DFT results

compound  space group  case  functional  remark  highest Γ-point phonon frequency [1/cm]  expt.
SrIrNiZn  R3m, #160  -  PBEsol  without LO-TO splitting  251  -
wolframite-type scandium niobate  P2/c, #13  +2% [001] uniaxial strain, lateral dimensions fixed  PBEsol  without LO-TO splitting  792  -
ZrTiAu  Imma, #74  -  PBEsol  without LO-TO splitting  294  -
NaCl-type cadmium selenide  -  under 2 GPa  vdW-DF3-opt1  without LO-TO splitting  110  CdSe (phase not stated) at ambient pressure: zone-centre TO phonon = 20.9 meV (mode labelled Gamma15)
In2GaAl3Sb6  C222, #21  -  PET-MAD-S 1.6 (machine-learned potential)  without LO-TO splitting  311  -
Pt3Zn5  Cmmm, #65  -  PBEsol  without LO-TO splitting  235  -
Fr2K3I2Br3  C2/m, #12  -  PET-MAD-S 1.6 (machine-learned potential)  without LO-TO splitting  141  -
Sc2ZnSb  Amm2, #38  -  PBEsol  without LO-TO splitting  238  -
SrPd2In  P6_3/mmc, #194  -  PET-OMat-S (machine-learned potential)  without LO-TO splitting  171  -
Rb2SrSnTe4  I-42m, #121  -  PET-MAD-S 1.6 (machine-learned potential)  without LO-TO splitting  177  -
K2Li2SeTe  P4mm  -  r2SCAN+D3(BJ)  without LO-TO splitting  359  -
Zn2CdHgS3Se  Amm2  +0.75% biaxial strain in the (100) plane  Stillinger-Weber (force field)  without LO-TO splitting  428  -
WRu2  P-1  -  r²SCAN  without LO-TO splitting  241  -
Pt8Cu  I4/mmm, #139  -  PBEsol  without LO-TO splitting  191  -
BaNbNiAs2  I-4m2, #119  -  PBEsol  without LO-TO splitting  286  -
HfFeIrIn  F-43m, #216  under biaxial strain of +2.4% in the (110) plane, other dimensions fixed  PBEsol  without LO-TO splitting  201  -
GeSiO3  R-3, #148  -  HSE06  without LO-TO splitting  824  -
TiOsCoGa  F-43m, #216  -  PBEsol  without LO-TO splitting  262  -
TlInZnSiTe4  I222, #23  +1% [100] uniaxial strain  HISS  without LO-TO splitting  371  -
InAg2Bi  Pm  at 8 GPa  r²SCAN  without LO-TO splitting  162  -
theta-TaN  P-6m2  -1.5% biaxial strain in the (10-10) plane  PBEsol  without LO-TO splitting  589  -
Ba3Sn2O7  Cmmm, #65  under biaxial strain of +2% in the (001) plane, other dimensions fixed  r²SCAN  without LO-TO splitting  680  -
iron monoaluminide (FeAl)  Imma, #74  under 6 GPa  PBEsol  without LO-TO splitting  427  -
Sc6O  P-31m, #162  -3% [0001] uniaxial strain  PBEsol  without LO-TO splitting  386  -
MoSi2-type Au2Al  I4/mmm  +3% biaxial strain in the (110) plane, other dimensions held  r²SCAN  without LO-TO splitting  183  -
La2PtCuC  P4/mmm, #123  -  HSE06  without LO-TO splitting  821  -
L21 Co2FeAl  -  +0.75% [111] uniaxial strain  SevenNet-0 (machine-learned potential)  without LO-TO splitting  313  -
TaW2Ru  F-43m, #216  -  PET-OMAD-S (machine-learned potential)  without LO-TO splitting  201  -
Na2CaCd2Te4  C2/m, #12  -  PBEsol  without LO-TO splitting  200  -
ordered Cd0.2Mg0.6Zn0.2S0.4Te0.6  Cm, #8  -1.6% (001) biaxial strain  PBEsol  without LO-TO splitting  350  -
Ca2RhNiZn  Imm2  at 3 GPa  PBEsol  without LO-TO splitting  238  -
Sr2CuS3  Immm  on the lattice of Ba2CuS3  HSE12  without LO-TO splitting  267  -